* atomic F adlayer on Si-terminated Mo5Si3(110), supercell area of 1.01 nm²: r2SCAN+rVV10//rev-vdW-DF2 (remark: not checked against measurements; the surface itself rearranges; at best metastable in rev-vdW-DF2) average formation energy per adsorbate with respect to F2 gas, 15.9 adsorbates/nm² -3.76 eV
* an adlayer of NH2 on Ir(211), 1.09 nm² cell: RPBE//rev-vdW-DF2 (remark: the surface itself rearranges; at best metastable in rev-vdW-DF2) integral formation energy per adsorbate at 17.4 nm⁻², NH3(g)/H2(g) references 1.00 eV
* an adlayer of SiCl on Si-terminated CoSi2(111), 1.12 nm² cell: optB88-vdW//rev-vdW-DF2 (remark: not checked against measurements; the surface itself rearranges) integral formation energy per adsorbate at 11.7 nm⁻² coverage, vs. SiH4(g), HCl(g) and H2(g) -0.76 eV
* SiH3(ads) on tetragonal MoSi2(112), Si termination, supercell area of 1.24 nm²: r2SCAN+rVV10//rev-vdW-DF2 (remark: not checked against measurements) integral formation energy per adsorbate at 0.8 nm⁻², SiH4(g)/H2(g) references -0.85 eV, integral formation energy per adsorbate at 2.4 nm⁻², SiH4(g)/H2(g) references -0.77 eV, integral formation energy per adsorbate at 3.2 nm⁻², SiH4(g)/H2(g) references -0.74 eV, integral formation energy per adsorbate at 4.8 nm⁻², SiH4(g)/H2(g) references -0.70 eV, integral formation energy per adsorbate at 5.6 nm⁻², SiH4(g)/H2(g) references -0.62 eV, integral formation energy per adsorbate at 6.5 nm⁻², SiH4(g)/H2(g) references -0.55 eV
* CH3O adlayer on the Si-terminated C49-TiSi2(021) surface (a < c < b), supercell area of 1.36 nm²: rev-vdW-DF2 (remark: not checked against measurements; the surface itself rearranges; may be far too high, as forms that rebuild the surface were set aside) integral formation energy per adsorbate at 12.5 nm⁻² coverage, vs. CH4(g), H2O(g) and H2(g) 0.51 eV
* adlayer of NH on the Al termination of Al3Ti(110), supercell area of 1.4 nm²: r2SCAN+rVV10//rev-vdW-DF2 (remark: not checked against measurements; lies above a mixture of thinner and denser layers in rev-vdW-DF2) integral formation energy per adsorbate at 6.4 nm⁻², NH3(g)/H2(g) references -0.92 eV, integral formation energy per adsorbate at 8.6 nm⁻², NH3(g)/H2(g) references -0.86 eV, integral formation energy per adsorbate at 10.7 nm⁻², NH3(g)/H2(g) references -0.85 eV
* NH2 adsorbed on Al-terminated θ-CuAl2(001), supercell area of 1.46 nm²: optB88-vdW//rev-vdW-DF2 (remark: not checked against measurements; the surface itself rearranges) integral formation energy per adsorbate at 8.2 nm⁻², NH3(g)/H2(g) references -1.01 eV, integral formation energy per adsorbate at 10.9 nm⁻², NH3(g)/H2(g) references -0.95 eV
* an adlayer of CHC on Si-terminated TiSi(210) (axes b < c < a), 0.97 nm² cell: RPBE//rev-vdW-DF2 (remark: not checked against measurements; the surface itself rearranges; at best metastable in rev-vdW-DF2) integral formation energy per adsorbate at 10.3 nm⁻², CH4(g)/H2(g) references 4.30 eV
* atomic Cl adlayer on Ru(0001), supercell area of 1.02 nm²: optB88-vdW//rev-vdW-DF2 (remark: a forced packing, past saturation) average formation energy per adsorbate with respect to Cl2 gas, 12.8 adsorbates/nm² -1.47 eV
* adlayer of atomic Si on Ru/Si-terminated CsCl-type RuSi(110), supercell area of 0.97 nm²: rev-vdW-DF2 (remark: not checked against measurements) integral formation energy per adsorbate at 1.0 nm⁻², SiH4(g)/H2(g) references -0.08 eV, integral formation energy per adsorbate at 10.3 nm⁻², SiH4(g)/H2(g) references -0.36 eV, integral formation energy per adsorbate at 12.3 nm⁻², SiH4(g)/H2(g) references -0.37 eV, integral formation energy per adsorbate at 14.4 nm⁻², SiH4(g)/H2(g) references -0.31 eV
* OH/NiAl(110), Al/Ni-terminated surface, supercell area of 0.94 nm²: optB88-vdW//rev-vdW-DF2 (remark: not checked against measurements; the surface itself rearranges; lies above a mixture of thinner and denser layers in rev-vdW-DF2) integral formation energy per adsorbate at 10.7 nm⁻², H2O(g)/H2(g) references -1.00 eV
* adlayer of Me-amd on Sc/Si-terminated ScSi(010) (axes c < a < b), 1.6 nm² cell, Me-amd: N,N'-dimethylacetamidinate: RPBE//rev-vdW-DF2 (remark: not checked against measurements; a forced packing, past saturation; the program warned about an electronic state; may be far too high, as forms that rebuild the surface were set aside) integral formation energy per adsorbate at 5.0 nm⁻² coverage, vs. CH4(g), NH3(g) and H2(g) 6.16 eV
* Rh(111) bearing a Cp adlayer, supercell area of 1.57 nm²: r2SCAN+rVV10//rev-vdW-DF2 (remark: not checked against measurements; a forced packing, past saturation; the slab's lower magnetic state isn't used) integral formation energy per adsorbate at 3.8 nm⁻², CH4(g)/H2(g) references 5.21 eV
* adlayer of Cp on Ni/Si-terminated NiSi(010) (axes b < a < c), supercell area of 1.73 nm²: RPBE//rev-vdW-DF2 (remark: not checked against measurements; a forced packing, past saturation) integral formation energy per adsorbate at 5.2 nm⁻², CH4(g)/H2(g) references 7.62 eV
* adlayer of tmm on Al/Ru-terminated RuAl(110), 1.01 nm² cell, tmm: trimethylenemethane: r2SCAN+rVV10//rev-vdW-DF2 (remark: not checked against measurements; the slab's lower magnetic state isn't used) integral formation energy per adsorbate at 1.0 nm⁻², CH4(g)/H2(g) references 3.02 eV, integral formation energy per adsorbate at 2.0 nm⁻², CH4(g)/H2(g) references 3.12 eV, integral formation energy per adsorbate at 3.0 nm⁻², CH4(g)/H2(g) references 3.24 eV, integral formation energy per adsorbate at 3.9 nm⁻², CH4(g)/H2(g) references 3.64 eV
* acetylacetonate (acac) adlayer on Al/Co-terminated CoAl(110), 0.91 nm² cell, acac: acetylacetonate: RPBE//rev-vdW-DF2 (remark: not checked against measurements; the program warned about an electronic state) integral formation energy per adsorbate at 2.2 nm⁻² coverage, vs. CH4(g), H2O(g) and H2(g) 6.19 eV
* adlayer of CH3O on the Al termination of Al3Ta(110), supercell area of 1.4 nm²: RPBE//rev-vdW-DF2 (remark: not checked against measurements) integral formation energy per adsorbate at 0.7 nm⁻² coverage, vs. CH4(g), H2O(g) and H2(g) 0.20 eV, integral formation energy per adsorbate at 2.9 nm⁻² coverage, vs. CH4(g), H2O(g) and H2(g) 0.23 eV, integral formation energy per adsorbate at 4.3 nm⁻² coverage, vs. CH4(g), H2O(g) and H2(g) 0.30 eV, integral formation energy per adsorbate at 5.7 nm⁻² coverage, vs. CH4(g), H2O(g) and H2(g) 0.39 eV, integral formation energy per adsorbate at 7.2 nm⁻² coverage, vs. CH4(g), H2O(g) and H2(g) 0.49 eV, integral formation energy per adsorbate at 8.6 nm⁻² coverage, vs. CH4(g), H2O(g) and H2(g) 0.65 eV
* IrSi(011) (Si termination, axes b < a < c) with a CH3C adlayer, supercell area of 1.57 nm²: RPBE//rev-vdW-DF2 (remark: not checked against measurements; the surface itself rearranges; lies above a mixture of thinner and denser layers in rev-vdW-DF2) integral formation energy per adsorbate at 8.3 nm⁻², CH4(g)/H2(g) references 3.28 eV
* N(CH3)2/Mo(111), supercell area of 1.2 nm²: rev-vdW-DF2 integral formation energy per adsorbate at 0.8 nm⁻² coverage, vs. CH4(g), NH3(g) and H2(g) 0.53 eV, integral formation energy per adsorbate at 1.7 nm⁻² coverage, vs. CH4(g), NH3(g) and H2(g) 0.51 eV, integral formation energy per adsorbate at 2.5 nm⁻² coverage, vs. CH4(g), NH3(g) and H2(g) 0.50 eV, integral formation energy per adsorbate at 3.3 nm⁻² coverage, vs. CH4(g), NH3(g) and H2(g) 0.58 eV, integral formation energy per adsorbate at 4.2 nm⁻² coverage, vs. CH4(g), NH3(g) and H2(g) 0.67 eV, integral formation energy per adsorbate at 5.0 nm⁻² coverage, vs. CH4(g), NH3(g) and H2(g) 0.79 eV
* SiH3/Pt(111), supercell area of 1.29 nm²: RPBE//rev-vdW-DF2 integral formation energy per adsorbate at 0.8 nm⁻², SiH4(g)/H2(g) references -0.75 eV, integral formation energy per adsorbate at 1.6 nm⁻², SiH4(g)/H2(g) references -0.75 eV, integral formation energy per adsorbate at 2.3 nm⁻², SiH4(g)/H2(g) references -0.74 eV, integral formation energy per adsorbate at 3.1 nm⁻², SiH4(g)/H2(g) references -0.74 eV
* Ir adatom overlayer on Al/Ir-terminated IrAl(110), supercell area of 1.02 nm²: rev-vdW-DF2 (remark: not checked against measurements; lies above a mixture of thinner and denser layers in rev-vdW-DF2) mean energy of formation per adsorbate from Ir(s) at 3.9 per nm² 1.20 eV, mean energy of formation per adsorbate from Ir(s) at 5.9 per nm² 1.14 eV, mean energy of formation per adsorbate from Ir(s) at 7.8 per nm² 0.84 eV, mean energy of formation per adsorbate from Ir(s) at 9.8 per nm² 0.75 eV, mean energy of formation per adsorbate from Ir(s) at 11.7 per nm² 0.59 eV, mean energy of formation per adsorbate from Ir(s) at 13.7 per nm² 0.48 eV
* layer of adsorbed CH on N-terminated ε-TaN(10-11), supercell area of 1.12 nm²: RPBE//rev-vdW-DF2 (remark: not checked against measurements; the surface itself rearranges) integral formation energy per adsorbate at 11.6 nm⁻², CH4(g)/H2(g) references 2.32 eV
* adlayer of (CH3)3CN on the Si termination of Mo3Si(110), supercell area of 1.35 nm²: r2SCAN+rVV10//rev-vdW-DF2 (remark: not checked against measurements) integral formation energy per adsorbate at 0.7 nm⁻² coverage, vs. CH4(g), NH3(g) and H2(g) 2.23 eV, integral formation energy per adsorbate at 1.5 nm⁻² coverage, vs. CH4(g), NH3(g) and H2(g) 2.21 eV, integral formation energy per adsorbate at 2.2 nm⁻² coverage, vs. CH4(g), NH3(g) and H2(g) 2.22 eV, integral formation energy per adsorbate at 3.0 nm⁻² coverage, vs. CH4(g), NH3(g) and H2(g) 2.35 eV, integral formation energy per adsorbate at 3.7 nm⁻² coverage, vs. CH4(g), NH3(g) and H2(g) 2.83 eV
* adlayer of CH3O on the Si termination of NiSi2(111), supercell area of 1.15 nm²: r2SCAN+rVV10//rev-vdW-DF2 (remark: not checked against measurements) integral formation energy per adsorbate at 0.9 nm⁻² coverage, vs. CH4(g), H2O(g) and H2(g) -0.17 eV, integral formation energy per adsorbate at 2.6 nm⁻² coverage, vs. CH4(g), H2O(g) and H2(g) -0.14 eV, integral formation energy per adsorbate at 4.3 nm⁻² coverage, vs. CH4(g), H2O(g) and H2(g) -0.07 eV, integral formation energy per adsorbate at 6.1 nm⁻² coverage, vs. CH4(g), H2O(g) and H2(g) -0.02 eV, integral formation energy per adsorbate at 6.9 nm⁻² coverage, vs. CH4(g), H2O(g) and H2(g) 0.02 eV, integral formation energy per adsorbate at 7.8 nm⁻² coverage, vs. CH4(g), H2O(g) and H2(g) 0.04 eV